Simulation summary

Q: What does B2GP-PLYP-D3(BJ)//ωB97X-D3(BJ) give for the gas-phase dissociation SiCl(NH3) → SiCl + NH3 (remark: not checked against measurements)?
A: The bond dissociation energy at 0 K is 0.84 eV.